Formula  Space group  Case  Method  Average volume per atom [Å³/atom]
tetragonal Cu3Pt  P4/nmm, #129  +2.4% equibiaxial strain in (001)  r2SCAN meta-GGA  12.5